First-principles data

[r2SCAN] low-density amorphous InGaZnO₄ (5.24 g/cm³), Ga atom (bonded to 4 O; 3.77 Å from the defect) at an O vacancy (charge 0; the missing O was bonded to 2 In, 1 Ga and 1 Zn; nearest metals Ga at 1.6 Å, Zn at 1.7 Å, In at 2.5 Å, In at 3.2 Å and Ga at 3.8 Å) (remark: such values missed their lab check; a learned potential made the glass): quadrupole coupling C_Q of ⁷¹Ga = -5.5 MHz, field-gradient asymmetry η = 0.68